DFT results

Crystal	Space group	Case	Functional	Remark	Result
CrGeF4	C2/c	at 3 GPa	HSE06	-	computed band-gap energy 3.04 eV
AlIn3Se4	Cm, no. 8	P1 order with 0% unlike pairs	r2SCAN+D3(BJ)	doubtful: a label or description may not fit the structure that was computed	relative energy E_rel (reference: Cm ordering) 8.188 meV per atom
Mg4CdTe5	P3m1, no. 156	-	HSEsol	-	computed band-gap energy 2.32 eV
BaGa2Al2O7	R32, no. 155	-	SevenNet-l3i5 (machine-learned potential)	-	min. optical phonon freq. at Γ (imag. as negative) -82.88 cm⁻¹
Hf2Zr2C3O	R-3m, no. 166	-	r2SCAN	-	formation enthalpy -1.57 eV per atom
Ag2ZnSnS3Te	Cm, no. 8	+4.5% shear strain between [100] and [010]	MN15	-	computed band-gap energy 2.31 eV
FeCoSi	Pnma, no. 62	at 2.5 GPa	PBEsol	-	magnetization M 0.20 Bohr magnetons per atom
Pd4Ni3Ga	I4/mmm, no. 139	-	MS-PBEl	-	computed band-gap energy 0.00 eV
BaSiO3	P212121	-	r2SCAN	-	m_e* 0.44 mₑ
C4H6Cl10Si4	P-1, no. 2	at 8 GPa	r2SCAN+D3(BJ)	doubtful	directionally averaged hole effective mass (harmonic mean) 1.612 mₑ
ScZr5N6	C2/m	at 4 GPa	PBEsol	-	computed band-gap energy 0.00 eV
In2O	R-3m, no. 166	-	rev-vdW-DF2	doubtful: it relaxed to a cell whose proportions differ from the given one's by over 8%	D(E) averaged from about 0.2 eV below to about 0.2 eV above E_F 0.176 states/eV per atom